LDA gives a neutral vacancy on the Si sublattice (V_Si) in Cr3Si-type Mo3Si (32 atoms per supercell) an electronic DOS in a window of about ±0.4 eV centered on the Fermi energy of 0.492 states/eV per atom.
r²SCAN predicts that the (0001) face of ilmenite TiFeO3 in R-3, #148 (film 9.2 angstroms in thickness) has a largest local spin magnetic moment μ_spin of 3.494 μ_B.
PBE+D3(BJ) predicts that a 2D form of VSnS4 in P2/m, #10 (1-layer-thick film) has a ΔHf of -0.56 eV per atom.
HSEsol predicts that P substituting for O in CdIn2O4 in I41/amd (1 in 16) has a calculated largest spacing between adjacent energy levels near the Fermi level of 0.354 eV and a calculated highest occupied to lowest unoccupied eigenvalue gap of 0.000 eV.
MACE-MPA-0 (machine-learned potential) gives L12 PdPt3 a V/N of 15.5 Å³/atom.
GGA-PBE gives the (100) face of Pt2InAs in Pmn21, #31 (film 3.7 angstroms in thickness) an electron work function of 4.30 eV.
r2SCAN+SOC gives TiHfCN in R3m, #160 (remark: doubtful: it includes the strain energy of another functional's geometry) a ΔHf of -1.52 eV per atom.
r²SCAN gives the (110) face of tetragonal SiS2 (film 7.8 angstroms in thickness) an ionization potential (IP) of 7.01 eV.
GGA-PBEsol gives ordered CdS0.5Se0.5 in P3m1, #156 a V/N of 26.5 Å³/atom.
MACE-MPA-0 (machine-learned potential) gives a neutral K-on-Mg antisite (K_Mg) in K6MgO4 in P63mc, #186 (44-atom supercell, referenced to the pure elements) an energy of formation of 3.78 eV.
GGA-PBE predicts that ordered Ga0.75Al0.25N in Cm, #8 has a V/N of 11.5 Å³/atom.
GGA-PBEsol gives the (100) face of NaYBi in I4/mmm, #139 (film 9.6 angstroms in thickness) an electron work function of 3.33 eV.
GGA-PBE predicts that TiAlO3 in R3c has an electronic DOS in a window of about ±0.4 eV centered on the Fermi energy of 0.490 states/eV per atom, a spin polarization ratio near the Fermi energy of 97.73 % and a largest local spin magnetic moment μ_spin of 1.120 μ_B.
GGA-PBE predicts that a neutral Au-on-Pd antisite (Au_Pd) in L12 PdAu3 in Pm-3m, #221 (32 atoms per supercell) has an electronic DOS in a window of about ±0.4 eV centered on the Fermi energy of 0.351 states/eV per atom.
revPBE predicts that the (10-10) face of HfTi2C3 in P-3m1, #164 (film 8.2 angstroms in thickness) (remark: doubtful: it includes the strain energy of another functional's geometry) has a surface energy γ of 3.95 J m-2.
GGA-PBEsol predicts that Mo2WO9 in Cmmm, #65 has a ΔHf of -1.99 eV per atom.
r²SCAN predicts that a C-on-Al substitution (C_Al) in Re3Al in Cmcm, #63 (sublattice concentration 1/6) has an electronic DOS in a window of about ±0.4 eV centered on the Fermi energy of 0.636 states/eV per atom.
PBE+D3 predicts that the (11-20) face of Al2AsBi in R3m, #160 (film 4.2 angstroms in thickness) has an electron affinity χ of 3.32 eV.
LDA gives a Te-on-Se substitution (Te_Se) in Mg3S2Se in P-3m1, #164 (sublattice concentration 1/4) a calculated largest spacing between adjacent energy levels near the Fermi level of 1.307 eV and a calculated highest occupied to lowest unoccupied eigenvalue gap of 1.307 eV.
HSE06@PBE gives ordered W0.5Mo0.5SeTe in P3m1, #156 a calculated largest spacing between adjacent energy levels near the Fermi level of 1.145 eV and a calculated highest occupied to lowest unoccupied eigenvalue gap of 1.145 eV.
RPBE predicts that ScGaO3 in R-3, #148 (remark: doubtful: it includes the strain energy of another functional's geometry) has a ΔHf of -2.45 eV per atom.
GGA-PBE predicts that the (010) surface of Fe3CoPdNi in Amm2 (7.4 Å film) has an electron work function of 4.56 eV.
PBE0@PBE predicts that a 2D form of ε-MoO3 (1-layer-thick film) has an ionization potential (IP) of 9.96 eV. In experiments on MoO3 (Pnma), the ionisation energy is 9.5 eV.
PBE+D3(BJ) predicts that a 2D form of ordered TiCl1.5Br1.5 in Cm, #8 (2 ML) has an average nearest-neighbour interatomic distance of 2.447 Å, a distance between the outermost atomic planes of 9.284 Å and a mean interlayer spacing ⟨d⟩ of 6.197 Å.